CdZnS2 [P-4m2]; DFT (PBEsol); formation energy: -0.70 eV/atom